At the rev-vdW-DF2 level, adsorbed H2O on Mo(110) with preadsorbed CO at 12.5 per nm² (surface cell area 1.12 nm²) (remark: this method missed its lab check on clean surfaces) shows an adsorption energy (negative if bound) of -0.50 eV and a change in adsorption energy from the clean surface (positive if weaker) of 0.18 eV. According to HSE06-D3//r2SCAN+rVV10, BCl3 on 1 ML H-capped 4H-SiC(000-1) (one H atop each top C) (undissociated, 1.02 molecules/nm²) (remark: not checked against measurements) has an adsorption energy (negative if bound) of -0.44 eV. At the HSE06-D3//r2SCAN+rVV10 level, BuSH adsorbed on bare monoclinic ZrO2(-111) (undissociated, 0.75 molecules/nm²) (remark: not checked against measurements; at best metastable, as a reacted form is lower in r2SCAN+rVV10) shows an adsorption energy (negative if bound) of -1.40 eV. At the ωB97M-V//r2SCAN+rVV10 level, ZrCl4 adsorbed on GaAs(110), with one OH on each top Ga and one H on each top As (coverage 0.74 per nm², intact) (remark: not checked against measurements; the surface is metastable, as it has a lower form; at best metastable, as a reacted form is lower in r2SCAN+rVV10) shows an adsorption energy (negative if bound) of -1.82 eV. According to RPBE//rev-vdW-DF2, Al-terminated D0₂₃-ZrAl3(110) with adsorbed Al(N(CH3)2)Br2 (remark: the same calculation in rev-vdW-DF2 missed its lab check) has an adsorption energy (negative if bound) of -1.52 eV and a formation energy (against Al(s), HBr(g), CH4(g), NH3(g) and H2(g)) of -1.50 eV. At the rev-vdW-DF2//r2SCAN+rVV10 level, Cl2 on clean β-Si3N4(0001) (undissociated, 0.67 molecules/nm²) (remark: not checked against measurements; the surface is metastable, as it has a lower form; at best metastable, as a reacted form is lower in r2SCAN+rVV10) shows an adsorption energy (negative if bound) of -1.19 eV. At the rev-vdW-DF2//r2SCAN+rVV10 level, NH2/graphite(0001) (undissociated, 0.77 molecules/nm²) (remark: not checked against measurements) shows an adsorption energy (negative if bound) of -0.16 eV. At the optB88-vdW//rev-vdW-DF2 level, Co(Me-amd)2 adsorbed on Co/Si-terminated CoSi(100) precovered with 5.1 CH3 per nm² (1.56 nm² cell, Me-amd: N,N'-dimethylacetamidinate) (remark: the same calculation in rev-vdW-DF2 missed its lab check on clean surfaces) shows an adsorption energy (negative if bound) of -3.34 eV and a change in adsorption energy from the clean surface (positive if weaker) of 1.56 eV. According to HSE06-D3//r2SCAN+rVV10, iPrOH adsorbed on bare GaN(10-10) (undissociated, 1.01 molecules/nm²) (remark: not checked against measurements; at best metastable, as a reacted form is lower in r2SCAN+rVV10) has an adsorption energy (negative if bound) of -1.79 eV. According to rev-vdW-DF2, SiCl4 adsorbed on Si-terminated Mo3Si(110) precovered with 7.4 Cl per nm² (1.35 nm² cell) (remark: this method missed its lab check on clean surfaces) has an adsorption energy (negative if bound) of -0.34 eV and a change in adsorption energy from the clean surface (positive if weaker) of 0.10 eV. At the optB88-vdW//rev-vdW-DF2 level, CH3CHNCH3/CoSi2(110) with mixed Co/Si termination (remark: the same calculation in rev-vdW-DF2 missed its lab check) shows an adsorption energy (negative if bound) of -1.74 eV and a formation energy (against CH4(g), NH3(g) and H2(g)) of 1.67 eV. At the ωB97M-V//r2SCAN+rVV10 level, adsorbed H2 on clean In0.5Ga0.5As(110) (undissociated, 0.69 molecules/nm²) (remark: the same calculation in r2SCAN+rVV10 missed its lab check; the alloy is an ordered stand-in) shows an adsorption energy (negative if bound) of -0.12 eV. According to RPBE-D3//r2SCAN+rVV10, H2O2 adsorbed on hydroxylated wurtzite ZnO(0001), with 5.6 bridging OH per nm² (coverage 0.92 per nm², intact) (remark: not checked against measurements; the slab has an unscreened polarization field; at best metastable, as a reacted form is lower in r2SCAN+rVV10; a bond of the surface opens) has an adsorption energy (negative if bound) of -1.44 eV. According to r2SCAN+rVV10, Si2H6 on chlorine-terminated monoclinic HfO2(-111) with terminal and bridging Cl densities of 2.3 and 6.9 per nm² (undissociated, 0.76 molecules/nm²) (remark: not checked against measurements) has an adsorption energy (negative if bound) of -0.29 eV. According to optB88-vdW//rev-vdW-DF2, adsorbed (CH3)3CNH2 on Me-amd-precovered (2.5 nm⁻²) Ir(111) (1.61 nm² cell, Me-amd: N,N'-dimethylacetamidinate) (remark: the same calculation in rev-vdW-DF2 missed its lab check on clean surfaces) has an adsorption energy (negative if bound) of -1.16 eV. According to rev-vdW-DF2, adsorbed O2 on Ru(0001) with preadsorbed CH2CHCH2 at 2.9 per nm² (surface cell area 1.02 nm²) (remark: this method missed its lab check on clean surfaces; an adsorbed state may be short-lived) has an adsorption energy (negative if bound) of -2.38 eV. According to optB88-vdW//rev-vdW-DF2, Rh(C2H4)2(acac) adsorbed on Rh(111) precovered with 7.6 O per nm² (1.57 nm² cell, acac: acetylacetonate) (remark: the same calculation in rev-vdW-DF2 missed its lab check on clean surfaces; the layer has a lower arrangement that the search missed) has an adsorption energy (negative if bound) of -1.90 eV. At the r2SCAN+rVV10 level, trisilylamine adsorbed on a free monolayer of WSe2 (coverage 0.66 per nm², intact) (remark: not checked against measurements) shows an adsorption energy (negative if bound) of -0.45 eV. According to RPBE//rev-vdW-DF2, Hhfac adsorbed on Al/Cu-terminated η2-CuAl(001) (axes b < c < a) (Hhfac: hexafluoroacetylacetone (enol)) (remark: the same calculation in rev-vdW-DF2 missed its lab check) has an adsorption energy (negative if bound) of -1.49 eV and a formation energy (against H2O(g), CH4(g), HF(g) and H2(g)) of 9.84 eV. At the r2SCAN+rVV10//rev-vdW-DF2 level, SiH2I2/CO-covered δ-Ni2Si(100) (b < a < c, Ni-terminated, 5.7 CO/nm²) (surface cell area 1.05 nm²) (remark: the same calculation in rev-vdW-DF2 missed its lab check on clean surfaces; the layer rearranges into a higher form than its reference, and a lower one may exist; it may split as it lands) shows an adsorption energy (negative if bound) of -1.92 eV. According to RPBE//rev-vdW-DF2, Ti(CH3)2Cp2 adsorbed on Si-terminated C54-TiSi2(111) precovered with 8.8 Cl per nm² (1.82 nm² cell) (remark: the same calculation in rev-vdW-DF2 missed its lab check on clean surfaces; the surface itself rearranges; the layer rearranges into a lower form than its reference; may include a further rebuilding of the surface) has an adsorption energy (negative if bound) of 0.71 eV. At the ωB97M-V//r2SCAN+rVV10 level, SiHMe3 adsorbed on amorphous Al2O3 with 7.2 F per nm² (undissociated, 0.90 molecules/nm²) (remark: not checked against measurements; one small patch, and a learned potential made the glass; the surface is metastable, as it has a lower form) shows an adsorption energy (negative if bound) of -0.89 eV. According to RPBE//rev-vdW-DF2, an AlH(CH3)2 adsorbate on Al-terminated Al3Ta(110) bearing 5.7 I atoms nm⁻² (surface cell area 1.4 nm²) (remark: the same calculation in rev-vdW-DF2 missed its lab check on clean surfaces; an adsorbed state may be short-lived) has an adsorption energy (negative if bound) of -0.45 eV. According to rev-vdW-DF2, SiH(CH3)3 adsorbed on the Pt(111) surface (remark: this method missed its lab check) has an adsorption energy (negative if bound) of -0.52 eV and a formation energy (against CH4(g), SiH4(g) and H2(g)) of 0.17 eV.